First-principles data

LC-ωPBE-D3(BJ)/SMD//B3LYP-D4 gives Si-H cleavage, Si(GeH3)3-H cluster for SiGe, HF with H3O⁺, aqueous (with 3 extra waters treated explicitly, 1 mol L⁻¹ preassembled etchant, direct pathway involving no adduct) (remark: this method missed its lab check; the change with temperature is unreliable) a base-10 logarithm of the per-bond Eyring rate in s⁻¹ at 80 °C and a pre-associated etchant concentration of 1 mol L⁻¹ of -5.2.
LC-ωPBE-D3(BJ)/SMD//B3LYP-D4 predicts that the water-induced splitting of the Si–N linkage of Si(NH2)3-NH2 (a molecular model of silicon nitride) in aqueous media (extra explicit H2O: 4, medium: pure water, mechanism: associative) (remark: this method missed its lab check; the change with temperature is unreliable; ωB97M-V's Si-N barriers are far below those from measured etch rates) has a lg(k/s⁻¹) per bond from Eyring theory in pure H2O at 80 °C of 0.5 and a lg(k/s⁻¹) per bond from Eyring theory in pure H2O at 160 °C of 1.1.
r²SCAN-D4/SMD//B3LYP-D4 predicts that the aqueous oxidation of the Si-P bond of SiH2(OH)-PH2 (a cluster model of phosphorus-doped silicon) by peracetic acid with HF (1 mol dm⁻³ preassociated etchant, 3 further water molecules treated explicitly, oxidation in more than one elementary step) (remark: this method missed its lab check; the change with temperature is unreliable; a lower path may exist) has a base-10 logarithm of the per-bond Eyring rate in s⁻¹ at 80 °C and a pre-associated etchant concentration of 1 mol L⁻¹ of 3.6.
LC-ωPBE-D3(BJ)/SMD//B3LYP-D4 predicts that the wet-etch scission of the Si-Si bond of the boron-doped silicon model cluster Si(OH)3-SiH2BH3⁻ by OH⁻ (3 additional explicit water molecules, 1 M etchant, associative mechanism) (remark: this method missed its lab check; the change with temperature is unreliable; continuum solvation is poor at so high a charge) has a log10 of the Eyring rate constant per bond (s⁻¹) at 80 °C and 1 M etchant of -3.3.
ωB97M-V/C-PCM//B3LYP-D4 predicts that Mo-O bond breaking by H3PO4(aq) in MoO3 modeled as a MoO2(OH)-OMoO2OH cluster (1 extra explicit water, etchant concentration 1 mol dm⁻³, route on which the metal binds the new group first) (remark: this method missed its lab check; the change with temperature is unreliable; the metal has fewer neighbors than in many solids, so may react far more easily than its film; the metal may hold too few waters; ωB97M-V's barriers on metals are below measured ones; forms with a further bridge, which can be much lower, were left out) has a log10 of the Eyring rate constant per bond (s⁻¹) at 80 °C and 1 M etchant of 5.7 and a log10 of the Eyring rate constant per bond (s⁻¹) at 160 °C and 1 M etchant of 7.2.
ωB97M-V/C-PCM//B3LYP-D4 predicts that OH⁻(aq) with N(CH3)4⁺(aq) cleaving the Si-Si bond of Si(OH)F-Si on an edge of a ten-atom silicon cluster capped with H modelling a (100) surface (3 additional explicit water molecules, 1 M preassociated etchant, associative pathway) (remark: this method missed its lab check; the change with temperature is unreliable) has a base-10 logarithm of the per-bond Eyring rate in s⁻¹ at 80 °C and a pre-associated etchant concentration of 1 mol L⁻¹ of 5.1.
r²SCAN-D4/SMD//B3LYP-D4 gives Si–O scission by 2 HF(aq) in the Si(OSiH3)(OH)2-OH cluster representing SiO2 (3 additional explicit water molecules, 1 M preassociated etchant, associative pathway) (remark: this method missed its lab check; the change with temperature is unreliable) a base-10 logarithm of the per-bond Eyring rate in s⁻¹ at 80 °C and a pre-associated etchant concentration of 1 mol L⁻¹ of 3.5.
PBE0-D3(BJ)/SMD//B3LYP-D4 predicts that the Ge–Si bond oxidation reaction between Ge(SiH3)3-SiH3 (cluster representation of SiGe) and the aqueous H2O2/HF system (1 mol dm⁻³ preassociated etchant, 3 further water molecules treated explicitly, oxidation in more than one elementary step) (remark: this method missed its lab check; the change with temperature is unreliable; ωB97M-V's barriers for Ge and SiGe are far above those from measured etch rates) has a base-10 logarithm of the per-bond Eyring rate in s⁻¹ at 80 °C and a pre-associated etchant concentration of 1 mol L⁻¹ of -4.3.
ωB97M-V/C-PCM//B3LYP-D4 gives the reaction in which HO2⁻ in water oxidizes the silicon–silicon bond of the Si model cluster Si(OH)3-SiH2F (stepwise oxidative pathway, 1 M etchant, 3 added explicit waters) (remark: this method missed its lab check; the change with temperature is unreliable) a log10 of the Eyring rate constant per bond (s⁻¹) at 80 °C and 1 M etchant of 7.8.
r²SCAN-D4/SMD//B3LYP-D4 predicts that Mo-O bond breaking by acid hydrolysis (H3O⁺, aqueous) in the MoO2(OH)-OMoO2OH cluster model of MoO3 (2 additional explicit water molecules, 1 M etchant, hydrolysis) (remark: this method missed its lab check; the change with temperature is unreliable; the metal has fewer neighbors than in many solids, so may react far more easily than its film; the metal may hold too few waters; ωB97M-V's barriers on metals are below measured ones; forms with a further bridge, which can be much lower, were left out) has a log10 of the Eyring rate constant per bond (s⁻¹) at 80 °C and 1 M etchant of 4.7 and a log10 of the Eyring rate constant per bond (s⁻¹) at 160 °C and 1 M etchant of 4.5.
LC-ωPBE-D3(BJ)/SMD//B3LYP-D4 gives H3O⁺-mediated Si–N hydrolysis in the SiN_x cluster model Si(NHSiH3)(NH2)2-NH2 in aqueous acid (3 additional explicit water molecules, 1 M etchant, associative mechanism) (remark: this method missed its lab check; the change with temperature is unreliable; ωB97M-V's Si-N barriers are far below those from measured etch rates) a log10 of the Eyring rate constant per bond (s⁻¹) at 160 °C and 1 M etchant of 9.1.
PBE0-D3(BJ)/SMD//B3LYP-D4 predicts that Al-N bond breaking by H3PO4(aq) in AlN modeled as an Al(OH)2(H2O)-NHAl(OH)2(H2O) cluster (explicit solvation by 3 further H2O, 1 mol dm⁻³ etchant, mechanism in which the metal first coordinates the new ligand) (remark: this method missed its lab check; the metal has fewer neighbors than in many solids, so may react far more easily than its film; the metal may hold too few waters; ωB97M-V's barriers on metals are below measured ones; forms with a further bridge, which can be much lower, were left out) has a log10 of the Eyring rate constant per bond (s⁻¹) at 25 °C and 1 M etchant of 4.0.
PBE0-D3(BJ)/SMD//B3LYP-D4 predicts that the aqueous oxidation of the Si-Si bond of Si(NH2)3-SiH3 (a cluster model of silicon-rich nitride) by H2O2 (3 further explicit waters, etchant at 1 mol/L, multistep oxidation) (remark: this method missed its lab check; the change with temperature is unreliable) has a log10 of the Eyring rate constant per bond (s⁻¹) at 80 °C and 1 M etchant of 4.3.
PBE0-D3(BJ)/SMD//B3LYP-D4 gives the aqueous oxidation of the Ge-Ge bond of GeH3-GeH3 (a cluster model of germanium) by H2O2 (single-step oxidation in 1 M etchant, 3 extra water molecules treated explicitly) (remark: this method missed its lab check; another saddle is lower in this method; ωB97M-V's barriers for Ge and SiGe are far above those from measured etch rates) a log10 of the Eyring rate constant per bond (s⁻¹) at 25 °C and 1 M etchant of -15.6.
LC-ωPBE-D3(BJ)/SMD//B3LYP-D4 predicts that cleavage of Hf-O in Hf(OH)3-OZr(OH)3 (cluster model for doped/mixed HfO2) by H3PO4, in water (explicit solvation by 3 further H2O, 1 mol dm⁻³ etchant, mechanism in which the metal first coordinates the new ligand) (remark: this method missed its lab check; the change with temperature is unreliable; the metal has fewer neighbors than in many solids, so may react far more easily than its film; the metal may hold too few waters; ωB97M-V's barriers on metals are below measured ones; forms with a further bridge, which can be much lower, were left out) has a log10 of the Eyring rate constant per bond (s⁻¹) at 80 °C and 1 M etchant of 3.8 and a log10 of the Eyring rate constant per bond (s⁻¹) at 160 °C and 1 M etchant of 5.4.
ωB97M-V/C-PCM//B3LYP-D4 predicts that aqueous-phase scission of the silicon–oxygen bond in Si(OSiH3)F2-OSiH3 (a molecular model for SiO2) by the HF2⁻ ion (microsolvated with 1 extra H2O, 1 mol·L⁻¹ etchant, associative (via adduct)) (remark: this method missed its lab check; the change with temperature is unreliable; with so few waters the barrier may be far off) has a log10 of the Eyring rate constant per bond (s⁻¹) at 80 °C and 1 M etchant of 5.5.
r²SCAN-D4/SMD//B3LYP-D4 gives the aqueous cleavage of the Si-N bond of Si(NH2)3-NH2 (a cluster model of silicon nitride) by acid hydrolysis with H3O⁺ (2 further explicit waters, etchant at 1 mol/L, associative path) (remark: this method missed its lab check; the change with temperature is unreliable; ωB97M-V's Si-N barriers are far below those from measured etch rates) a log10 of the Eyring rate constant per bond (s⁻¹) at 80 °C and 1 M etchant of 7.4 and a log10 of the Eyring rate constant per bond (s⁻¹) at 160 °C and 1 M etchant of 8.7.
ωB97M-V/C-PCM//B3LYP-D4 predicts that the aqueous oxidation of the Si-Si bond of SiH(OSiH3)2-SiH3 (a cluster model of silicon's native oxide) by H2SO5 (3 further explicit waters, etchant at 1 mol/L, its parts already together, one-step oxidation) (remark: this method missed its lab check; the change with temperature is unreliable) has a base-10 logarithm of the per-bond Eyring rate in s⁻¹ at 80 °C and a pre-associated etchant concentration of 1 mol L⁻¹ of -3.9 and a base-10 logarithm of the per-bond Eyring rate in s⁻¹ at 130 °C and a pre-associated etchant concentration of 1 mol L⁻¹ of -3.0.
r²SCAN-D4/SMD//B3LYP-D4 gives the aqueous cleavage of the Si-Si bond of SiHF2-SiH3 (a cluster model of silicon) by water (helped by H3PO4) (3 further explicit waters, etchant at 1 mol/L, associative path) (remark: this method missed its lab check; the change with temperature is unreliable) a log10 of the Eyring rate constant per bond (s⁻¹) at 80 °C and 1 M etchant of -1.9 and a log10 of the Eyring rate constant per bond (s⁻¹) at 160 °C and 1 M etchant of -1.1.
PBE0-D3(BJ)/SMD//B3LYP-D4 gives the aqueous cleavage of the Si-O bond of Si(OH)3-OH by water (1 further explicit water, in pure water, associative path) (remark: this method missed its lab check; the change with temperature is unreliable) a lg(k/s⁻¹) per bond from Eyring theory in pure H2O at 80 °C of -3.5 and a lg(k/s⁻¹) per bond from Eyring theory in pure H2O at 160 °C of -2.0.
DLPNO-CCSD(T)/CBS//B3LYP-D4 plus ωB97M-V/SMD solvation gives the aqueous-phase hydrolysis of the Si-N linkage by water in the SiF3-N(CH3)2 cluster representing SiCN (extra explicit H2O: 3, medium: pure water, mechanism: associative) (remark: this method missed its lab check; the change with temperature is unreliable; ωB97M-V's Si-N barriers are far below those from measured etch rates) a lg(k/s⁻¹) per bond from Eyring theory in pure H2O at 80 °C of 5.2 and a lg(k/s⁻¹) per bond from Eyring theory in pure H2O at 160 °C of 5.1.
ωB97M-V/C-PCM//B3LYP-D4 gives the aqueous cleavage of the Sc-O bond of Sc(OH)2(H2O)-OSi(OH)3 (a cluster model of a silicate of Sc) by OH⁻ (3 further explicit waters, etchant at 1 mol/L, hydrolysis) (remark: this method missed its lab check; the change with temperature is unreliable; the metal has fewer neighbors than in many solids, so may react far more easily than its film; the metal may hold too few waters; ωB97M-V's barriers on metals are below measured ones; forms with a further bridge, which can be much lower, were left out) a log10 of the Eyring rate constant per bond (s⁻¹) at 80 °C and 1 M etchant of 5.6.
ωB97M-V/C-PCM//B3LYP-D4 gives aqueous-phase Si–O bond scission in the SiO2 cluster model Si(OH)F2-OSi(OH)3 by HF in the presence of HCl (3 additional explicit water molecules, 1 M preassociated etchant, associative pathway) (remark: this method missed its lab check; the change with temperature is unreliable) a base-10 logarithm of the per-bond Eyring rate in s⁻¹ at 80 °C and a pre-associated etchant concentration of 1 mol L⁻¹ of 5.8.
LC-ωPBE-D3(BJ)/SMD//B3LYP-D4 predicts that the aqueous cleavage of the Sn-O bond of Sn(OH)2F-OSn(OH)3 (a cluster model of SnO2) by HCl (3 further explicit waters, etchant at 1 mol/L, its parts already together, a path on which the metal first binds the new group) (remark: this method missed its lab check; the change with temperature is unreliable; the metal has fewer neighbors than in many solids, so may react far more easily than its film; the metal may hold too few waters; ωB97M-V's barriers on metals are below measured ones; forms with a further bridge, which can be much lower, were left out) has a base-10 logarithm of the per-bond Eyring rate in s⁻¹ at 80 °C and a pre-associated etchant concentration of 1 mol L⁻¹ of 5.3.